At the PBE+D3(BJ) level, KCl shows a computed Eg of 5.2 eV. In experiments on it, the band gap is 8.7 eV (rock salt, mostly low-temperature values).